Simulation summary

r2SCAN run on Nb2Ir3Ru3 (space group P-6m2), 1 + 1 superlattice finished: calculated Eg = 0.00 eV
LDA run on trigonal TiVMo2Se4Te4 (space group P3m1), 1 + 1 superlattice finished: average DOS within approximately ±0.4 eV of the Fermi level = 0.488 states/eV per atom, spin polarization near the Fermi level = -9.09 %, maximum local spin moment = 0.712 μB
r2SCAN run on tetragonal CaCoRuSiGe (space group P4mm), 2 + 2 superlattice finished: calculated density = 6.074 g/cm³, mean nearest-neighbour (NN) spacing = 2.490 Å, unit-cell edge length a = 4.044 Å, lattice parameter c = 20.11 Å, mean nearest-neighbour (NN) distance of cobalt for a coordination number of 4 = 2.319 Å, mean nearest-neighbour (NN) distance of ruthenium for a coordination number of 4 = 2.386 Å
GLLB-SC run on monoclinic ZnGePSb (space group Cc) finished: hole effective mass (harmonic mean over directions) = 0.116 m0